DFT results

At the r2SCAN on r2SCAN+rVV10 geometries level, a surface Co atom (bonded to 9 Co, and to Zn of the adsorbate; level with the adsorbate-free surface's top heavy atom; one of 3 alike) beside the adsorbed product of the step ZnEt2 → ZnEt* + Et* on clean Co(0001) (adsorbed at an areal density of 1.19/nm²) (remark: the product may have lower forms) shows a Bader charge of Co (ground state) of -0.10 e, a Bader charge of Co (with the core hole, counting its charge) of -0.18 e, a local spin moment of Co (ground state) of 1.77 μB and a local spin moment of Co (with the core hole) of 0.46 μB.
At the PBEsol level, the band of the symmetric Ta-Cl stretch of Cl bonded to Ru and Ta (mixed with the Ru-Cl stretch of Cl bonded to Ru and Ta; one mode per cell) at the reacting site after the step TaCl5 → TaCl4* + Cl* on bare Ru(0001) (1.0 nm² cell) (remark: the product may have lower forms) shows a mean length of the stretching bonds of 2.425 Å.